Calculated properties

According to ωB97M-V/C-PCM//B3LYP-D4 with no outer waters and a literature proton hydration energy, the aqueous deprotonation reaction [Hg(HSO4)(H2O)5]⁺ → [Hg(SO4)(H2O)5] + H⁺ (ligand, in any protonation state: sulfate) (remark: the same calculation in ωB97M-V/SMD missed its lab check) has a negative base-10 logarithm of the acid dissociation constant at 25 °C of -4.9.
At the ωB97M-V/SMD//B3LYP-D4 level, Si(OH)3–CH3 + HF (aqueous Si–C cleavage, low-k organosilicate cluster model) (2 additional explicit H₂O, etchant at 1 mol L⁻¹, associative reaction path) (remark: this method missed its lab check; the change with temperature is unreliable) shows a free energy of activation ΔG_act (80 °C, max. rise from reactants or any prior minimum) of 178.5 kJ/mol and a per-bond log10 TST rate (rate in s⁻¹) for 1 M etchant at T = 80 °C of -13.5.
According to rev-vdW-DF2, SiH3Cl(a) → SiH3(a) + Cl(a) on Si-terminated t-WSi2(112) predosed to a coverage of 12.9 O atoms/nm² (surface cell area 1.24 nm²) (remark: this method missed its lab check on clean surfaces' barriers; the surface itself rearranges; it may split as it lands; may include a further rebuilding of the surface) has a reaction barrier measured from the adsorbed reactant of 1.64 eV.
At the r2SCAN level, B on Si's site next to Pt on Si's site in diamond cubic Si (space group Fd-3m) (net spin 1 μB at charge 0 and 0 μB at charge -1) (remark: such values missed their lab check) shows a lattice relaxation energy in charge state 0, starting from the relaxed structure of charge state -1 of 0.08 eV, a HR factor, q = 0, starting at the q = -1 geometry of 3.5, an effective vibrational quantum ħΩ at charge 0 along the generalized coordinate Q between charge states 0 and -1 of 22 meV, a lattice relaxation energy in charge state -1, starting from the relaxed structure of charge state 0 of 0.08 eV, a HR factor, q = -1, starting at the q = 0 geometry of 3.6 and an effective vibrational quantum ħΩ at charge -1 along the generalized coordinate Q between charge states 0 and -1 of 22 meV.
At the ωB97M-V//ωB97X-D3(BJ) level, the pre-reaction complex of the gas-phase protolysis Al(CH3)(OH)Cl + H2O → Al(OH)2Cl + CH4 (spin multiplicity 1) (remark: not checked against measurements) shows a H(298 K) − ΣH(free reactants, 298 K) of -87.7 kJ/mol.
According to DD-PBE0 on HSE06 geometries, Ni on Si's site in zinc-blende SiGe (space group F-43m) (an ordered alloy, charge +1, spin 1/2, about C3v symmetry) (remark: sensitive to the k-mesh) has a summed spin population Σρ(Ge) of 0.38 electrons, a summed spin population Σρ(Ni) of 0.38 electrons and a summed spin population Σρ(Si) of 0.24 electrons.
At the r2SCAN on r2SCAN+rVV10 geometries level, the reaction Ga-O + H2 → Ga-H + H-O of one molecule with one Ga-O bond in Ga2O3 with an amorphous structure (for cleavage of one 1.79 Å bond selected for a low transition-state energy, where the attacked Ga has 4 O neighbors and the departing O has 2 Ga neighbors, with an Ga–O–Ga angle of 103°) (remark: barely checked against measurements; a learned potential made the glass; other bonds change too; probably about 0.2 eV too low, to judge by coupled cluster on molecules; the search is unsure in glasses with a metal; reducing the cations instead may be far more favourable) shows a reaction barrier measured from the molecule's most stable state beside the bond of 0.28 eV.
According to CCSD(T) with measured sublimation enthalpies, the reaction Ir(CH2CHCHCH2)Cp(g) + 1/2 CH3CH(CH3)OH(g) → Ir(s) + CpH(g) + CH2CHCHCH2(g) + 1/2 CH3C(CH3)O(g) has a ΔH_298K for the reaction of 0.26 eV.
According to LDA, antipolar orthorhombic (Pbca) ZrO2 with Se on 3.12% of the anion sites (stress-free, Zr32O62Se2 cell) (remark: not checked against measurements) has a minimum pseudocubic lattice parameter of 5.032 Å, an intermediate pseudo-cubic cell parameter of 5.058 Å and a longest cell edge in the pseudocubic setting of 5.253 Å.
According to PBEsol, diffusion of the Sc self-interstitial along the Σ3 (112)[1-10] symmetric tilt grain boundary in L12 Al3Sc (remark: not checked against measurements; a path might leave an antisite behind; may depend on the cell's width) has an Em along [11-1] of 3.00 eV.
According to PBEsol on r2SCAN geometries, Hf-site Ir in HfC (space group Fm-3m, No. 225) (remark: not checked against measurements) has an Ir impurity formation energy, referenced to bulk Ir and bulk Hf of 4.52 eV.
At the LAK on r2SCAN geometries level, InN (space group P63mc) with 2.78% Si occupancy of the In sites (8.9×10²⁰ Si atoms per cm³) (periodically doped with neutral impurities, r2SCAN cell parameters from before doping, excluding SOC) (remark: the same calculation in HSE06 missed its lab check) shows a computed ΔEg (undoped host, same electron density, jellium background) of -0.018 eV, a blue shift of the absorption edge of the undoped host at the same electron concentration in jellium of 1.662 eV, an optical mass m_opt with the donors replaced by host atoms and jellium at the same free-electron count of 0.413 m_0 and an unscreened ωp of the jellium-compensated pristine host at equal electron concentration of 1.72 eV.
According to ωB97M-V//ωB97X-D3(BJ), an intermediate in the gas-phase ligand-exchange reaction ReF6 + AlI3 → ReF5I + AlFI2 (2S+1 = 2, both reacting bonds (old and new) present) (remark: not checked against measurements; strong spin-orbit coupling is left out) has a H(298 K) − ΣH(free reactants, 298 K) of -22.8 kJ/mol.
According to r2SCAN, Mg substitutional for Al at the θ-CuAl2 (211) twin boundary (solute swapped for an Al atom 3.3 Å from the plane of the boundary, one per 0.74 nm² of boundary area) (remark: not checked against measurements) has a segregation energy E_seg (zero: solute substituting in bulk CuAl2, negative: bound) of -0.13 eV.
According to transition-state theory on RPBE, a lone Mn adatom at a square-microfaceted A step on Ni(111) (remark: the same calculation in r2SCAN+rVV10 missed its lab check on barriers) has a jump rate per path over the step edge to the lower terrace at 25 °C of 4900 s⁻¹, a jump rate per path over the step edge to the lower terrace at 100 °C of 260000 s⁻¹, a jump rate per path over the step edge to the lower terrace at 250 °C of 2.3e+07 s⁻¹ and a jump rate per path over the step edge to the lower terrace at 400 °C of 2.8e+08 s⁻¹.
According to binary-encounter-Bethe (BEB) theory on G0W0 levels//ωB97X-D3(BJ), gaseous AuMe3(PMe3) (name: trimethyl(trimethylphosphine)gold) (remark: not checked against measurements) has a maximum total electron ionization cross section σ_max of 31.4 Å² and an electron energy E_max at peak ionization cross section of 70 eV.
According to HSE06-D3(BJ)//r2SCAN+rVV10, the reaction O-H* + Ti(NMe2)4 → O-Ti(NMe2)3* + HNMe2 (first ligand exchange) on GaAs(110) with Ga-OH and As-H surface groups, one on each top Ga and As atom (1.35 nm² surface cell) (remark: r2SCAN+rVV10 missed its lab check on barriers) has an activation barrier relative to the adsorbed state of 0.28 eV, a ΔE‡ measured from the infinitely separated reactants of -0.78 eV and a reverse activation barrier measured from the adsorbed final state of 0.72 eV.
According to LAK on r2SCAN geometries, amorphous InZnO_x (In/Zn = 1/5) (without defects) (remark: such values missed their lab check; a learned potential made the glass) has a highest average absolute ⁶⁷Zn quadrupole coupling constant C_Q of 6 quenched models of 21.1 MHz and a 1σ spread in mean magnitude of C_Q for ⁶⁷Zn between 6 independently quenched samples of 0.7 MHz.
At the r2SCAN level, an O atom (bonded to 1 Ga and 2 Zn; 3.89 Å from the defect) at an O vacancy holding two H (charge +2; as one H on metal and a hydroxyl; the missing O was bonded to 2 Ga and 1 Zn; nearest metals Ga at 1.9 Å, Ga at 1.9 Å, Ga at 3.5 Å, Zn at 3.8 Å and Ga at 3.8 Å) in amorphous Ga-Zn oxide (Ga:Zn = 1:1) (remark: such values missed their lab check; a learned potential made the glass; includes a lasting rearrangement of the glass) shows a NQCC C_Q for ¹⁷O of 5.71 MHz and an EFG asymmetry parameter η of 0.63.
At the r2SCAN+rVV10 level, the etch step (*N)2(*NH)Si(OH) + H2O(g) → (*N)2Si(OH)2···*NH2 (H2O adding across the Si-N back bond (to *NH), with a neighbouring group of the surface as the proton's relay) on a-Si3N4 surface model with 4.3 NH2 sites and 4.3 NH sites per nm² (the Si of the starting SiON₃ unit, with bonds of 1.64 Å to O and 1.71, 1.79, 1.86 Å to N, 1.16 nm² cell) (remark: not checked against measurements; one patch of a glass that a learned potential made; one site of one small amorphous model; the surface is metastable, as it has a lower form) shows a reactant adsorption energy (negative if bound) of -0.76 eV.
According to transition-state theory with Eckart tunneling on PW6B95-D3(BJ)//ωB97X-D3(BJ), the gas-phase abstraction Rh(EtCp)(CO)2 + O → Rh(cyclo[C(CHCH3)CHCHCHCH])(CO)2 + OH (remark: not checked against measurements; overstated, as the saddle lies below the reactants) has a common logarithm of the high-pressure limiting rate coefficient in cm³ molecule⁻¹ s⁻¹ at 100 °C of -9.2, a common logarithm of the high-pressure limiting rate coefficient in cm³ molecule⁻¹ s⁻¹ at 200 °C of -9.2, a common logarithm of the high-pressure limiting rate coefficient in cm³ molecule⁻¹ s⁻¹ at 300 °C of -9.2 and a common logarithm of the high-pressure limiting rate coefficient in cm³ molecule⁻¹ s⁻¹ at 400 °C of -9.3.
At the r2SCAN level, wurtzite Al0.75Sc0.25N:Si with 6.25% cation-site substitution and 2.08% of cation sites vacant for charge compensation ((0001) film with εxx = εyy = +1% in the film plane, one Al32Sc12Si3N48 SQS supercell, all dipoles reversed together via the layered hexagonal structure) (remark: not checked against measurements) shows a polarization switching barrier of 235.5 meV per formula unit, an energy of the switched state relative to the initial state, with the dopant sites unchanged of 0.0 meV per formula unit and a ½ΔP on switching, c-axis component of 111.4 μC/cm2.
According to ωB97M-V//ωB97X-D3(BJ), the gas-phase abstraction MoH2(EtCp)2 + OH → MoH2(cyclo[C(CHCH3)CHCHCHCH])(EtCp) + H2O (remark: this method missed its lab check on transition metals' reaction enthalpies) has an enthalpy change of the reaction at 298 K of -113.8 kJ/mol, a Gibbs free energy of the products relative to the reactants at 100 °C and 1 bar of -119.7 kJ/mol, a Gibbs free energy of the products relative to the reactants at 200 °C and 1 bar of -121.4 kJ/mol, a Gibbs free energy of the products relative to the reactants at 300 °C and 1 bar of -123.0 kJ/mol and a Gibbs free energy of the products relative to the reactants at 400 °C and 1 bar of -124.7 kJ/mol.
At the PBEsol on r2SCAN geometries level, C on O's site (1.4 Å outside the electrode's outer plane; nearest its centre are C at 0.0 Å, Si at 1.8 Å and Mo at 2.1 Å) in a stack of sandwich of non-crystalline SiO2 between molybdenum (110) slabs enriched in oxygen by 1.8 atoms per nm² (remark: atoms' shifts narrowly missed their lab check; one small model of the interface; the stack has a lower, rebuilt form) shows an initial-state Si 2p binding energy shift due to the defect, for a single atom 1.8 Å from the defect centre of -0.37 eV, a defect-induced initial-state Mo 3d binding-energy shift for one atom 2.1 Å from the defect center (lower-valued of 2 site types at that distance) of -0.08 eV, a defect-induced initial-state Mo 3d binding-energy shift for one atom 2.1 Å from the defect center (higher-valued of 2 site types at that distance) of 0.15 eV, an initial-state Mo 3d binding energy shift due to the defect, for a single atom 2.2 Å from the defect centre of -0.30 eV, a defect-induced initial-state O 1s binding-energy shift for one atom 2.9 Å from the defect center (lower-valued of 2 site types at that distance) of -0.33 eV and a defect-induced initial-state O 1s binding-energy shift for one atom 2.9 Å from the defect center (higher-valued of 2 site types at that distance) of -0.25 eV.
According to DD-PBE0, H_i defect in amorphous In-Si oxide, cation ratio In:Si = 14:1 (averaged across samples) (remark: a learned potential made the glass; not checked against measurements) has a charge transition level ε(+1/-1) below the CBM using the lowest-energy site of each charge state (-1 state restricted to the hydride) of -1.03 eV.
At the PBEsol level, the band of the bend of OH bonded to Si (mixed with the Si-O stretch of OH bonded to Si; motion of the slab's own bonds; the higher in wavenumber of 2 such; one mode per cell) at the reacting site before the step O-SiMe3* + AlMe2(OiPr) → O-AlMe(OiPr)* + SiMe4 (earlier: SiMe3(NMe2) binds at O-H and loses NMe2 as HNMe2) on α-cristobalite SiO2(101) surface with 4.9 single silanol groups per nm² (cell area 1.6 nm²) (remark: such values missed their lab check in r2SCAN+rVV10) shows a ν̃_harm of 988 cm^-1.
At the r2SCAN-D4//ωB97X-D3(BJ) level, gaseous Rh(CH3)3F3 (remark: a species has a lower, rearranged form) shows an energy of the quartet relative to the doublet of 76.7 kJ/mol.
At the r2SCAN level, wurtzite ZnO:Zr with 4.17% cation-site substitution and 4.17% of cation sites vacant for charge compensation (unstressed, one Zn44Zr2O48 SQS, +P to −P along the lowest unconstrained path located, 48 f.u. switched) (remark: not checked against measurements) shows a polarization switching barrier of 61.4 meV per formula unit.
According to RPBE//rev-vdW-DF2, the reaction Mo((CH3)3CN)2(N(CH3)2)2* → Mo((CH3)3CN)2(CH3NCH2)(N(CH3)2)* + H* on Mo(110) precovered with 2.3 (CH3)3CN per nm² (surface cell area 1.75 nm²) (remark: the reactant is unbound in this method, so this means little) has a reaction barrier measured from the adsorbed reactant of 1.02 eV.
According to r2SCAN on HSE06 geometries, Hf-site Co in ZrHfO4 (space group Pc, No. 7) (polar orthorhombic phase, Hf and Zr in alternate (001) planes, charge +1, spin 1, about C1 symmetry, nucleus: O with 1 Co at 1.85 Å and 2 Zr at 2.09 to 2.21 Å, 1.85 Å from the atom with the most spin) (remark: a lower, rearranged state exists; the ground state is unsure) has a ¹⁷O quadrupole coupling constant of -6.48 MHz and an atomic spin population (Voronoi partitioning) of 0.046 electrons.
According to PBE0-D3(BJ) on r2SCAN+rVV10 geometries, the reaction Zn-O + HCl → Zn-Cl + H-O of one molecule with one Zn-O bond in InGaZnO4 with an amorphous structure (one typical site, d(Zn–O) = 1.98 Å, ∠Zn–O–X = 86°, 109° and 114° to this bond, attacked Zn coordination 4 O, leaving O coordination 3 Zn + 1 In) (remark: the same calculation in r2SCAN+rVV10 missed its lab check on reaction energies; a learned potential made the glass; other bonds change too; the search is unsure in glasses with a metal; the molecule falls apart with no barrier; the attacked bond doesn't fully break; includes a lasting rearrangement of the glass) has an E(product) − E(empty glass) − E(free molecule) of 0.62 eV.
According to RPBE//rev-vdW-DF2, AlH3(N(CH3)3) adsorbed on Al/Rh-terminated RhAl(110) precovered with 5.9 Cl per nm² (surface cell area 1.01 nm²) (remark: the same calculation in rev-vdW-DF2 missed its lab check on clean surfaces; the layer rearranges into a higher form than its reference, and a lower one may exist) has an energy of adsorption (negative = exothermic) of -1.59 eV.